Task: estimate the HSE06 hybrid DFT result for a neutral vacancy on the Zn sublattice (next to 2 Ni and 8 Zn) in HfNiZn11 (space group #2) (26-atom cell).
Answer: DOS within ~0.4 eV of E_F 0.284 states/eV per atom

Task: estimate the r2SCAN meta-GGA result for a (100) film of Pd4Au4Bi (about 9 Å thick (on the ordered crystal's own axes), with Cd for the outermost Au).
Answer: DOS within ~0.2 eV of E_F 0.509 states/eV per atom